Q: What does DFT (PBEsol) give for TaN [P-62m]?
A: The energy per atom referenced to the WC-type structure is -8.89 meV atom⁻¹.